Calculated properties

Q: What does r2SCAN give for Sr2LaNbN4 [Pmn21] (at 300 K)?
A: The frequency below which phonons contribute 50% of κ$_{L}$ is 47 cm-1 and the frequency below which phonons contribute 90% of κ$_{L}$ is 125 cm-1.

Q: What does r2SCAN+U give for CoNiCaF$_{6}$ [P4$_{2}$nm] (at T = 300 K)?
A: The frequency below which phonons contribute 50% of κ$_{L}$ is 76 cm-1 and the frequency below which phonons contribute 90% of κ$_{L}$ is 220 cm-1.

Q: What does r2SCAN+rVV10 give for RhTeCl [C2/m] (at 600 K)?
A: The frequency below which phonons contribute 50% of κ$_{L}$ is 56 cm-1 and the frequency below which phonons contribute 90% of κ$_{L}$ is 100 cm-1.

Task: estimate the r2SCAN+rVV10 result for ScAlSe₃ (scandium aluminum selenide) [Pnma, No. 62] (600 K).
Answer: frequency below which phonons contribute 50% of κ$_{L}$ 40 cm-1 and frequency below which phonons contribute 90% of κ$_{L}$ 100 cm-1

Task: estimate the r2SCAN+U result for Pt$_{2}$Mn$_{2}$O$_{7}$ [Fd$\bar{3}$m] (at T = 300 K).
Answer: frequency below which phonons contribute 50% of κ$_{L}$ 75 cm-1 and frequency below which phonons contribute 90% of κ$_{L}$ 203 cm-1

Task: estimate the r2SCAN result for Al$_{2}$TeS$_{4}$ [I4/m] (at T = 600 K).
Answer: frequency below which phonons contribute 50% of κ$_{L}$ 51 cm-1 and frequency below which phonons contribute 90% of κ$_{L}$ 199 cm-1

Task: estimate the r2SCAN result for CaPd(BO3)2 [R-3] (at 300 K).
Answer: frequency below which phonons contribute 50% of κ$_{L}$ 94 cm-1 and frequency below which phonons contribute 90% of κ$_{L}$ 196 cm-1

Q: What does r2SCAN give for Cs₂Ti(IO₃)₆ [R3̄, No. 148] (300 K)?
A: The frequency below which phonons contribute 50% of κ$_{L}$ is 30 cm-1 and the frequency below which phonons contribute 90% of κ$_{L}$ is 176 cm-1.

Q: What does r2SCAN give for Ca$_{10}$O$_{26}$P$_{6}$ [P$\bar{3}$] (at T = 300 K)?
A: The frequency below which phonons contribute 50% of κ$_{L}$ is 72 cm-1 and the frequency below which phonons contribute 90% of κ$_{L}$ is 200 cm-1.

Task: estimate the r2SCAN+U result for GdMn2O5 [Pbam] (at 300 K).
Answer: frequency below which phonons contribute 50% of κ$_{L}$ 64 cm-1 and frequency below which phonons contribute 90% of κ$_{L}$ 188 cm-1

Q: What does r2SCAN give for Na5InS4 [P21/m] (at 300 K)?
A: The frequency below which phonons contribute 50% of κ$_{L}$ is 37 cm-1 and the frequency below which phonons contribute 90% of κ$_{L}$ is 162 cm-1.

Task: estimate the r2SCAN+rVV10 result for SnS [P2$_{1}$2$_{1}$2$_{1}$] (at T = 300 K).
Answer: frequency below which phonons contribute 50% of κ$_{L}$ 26 cm-1 and frequency below which phonons contribute 90% of κ$_{L}$ 91 cm-1